First-principles data

Q: What does r2SCAN meta-GGA give for an O atom (bonded to 2 In and 2 Zn; 3.53 Å from the defect) at interstitial H (charge +1; as a hydroxyl; nearest metals Zn at 2.5 Å, Zn at 2.6 Å, Zn at 2.6 Å, In at 2.7 Å and In at 3.2 Å) in amorphous InGaZnO4 of low density (5.24 g/cm³) (remark: not checked against measurements; a learned potential made the glass; includes a lasting rearrangement of the glass; without the cell's charged background, about 0.2 eV higher per unit of positive charge; with the core hole its sign may differ)?
A: The initial-state O 1s core-level binding energy shift relative to the O average in the defect-free film is 0.11 eV and the O 1s binding energy shift without final-state effects, relative to the same atom in the absence of the defect is 0.12 eV.